First-principles data

formula; symmetry; functional; remark; ΔEf [eV atom⁻¹]
CoCaF6; R-3m; WC; doubtful: it includes the strain energy of another functional's geometry; -2.4
GaAuV; P-62m; DFT (r2SCAN); not the ground state; -0.1
ordered Mg0.5Hg0.5S; I-42d; MS2; doubtful: it includes the strain energy of another functional's geometry; -0.8
Sc4PS4; I4/m; TM; -; -1.9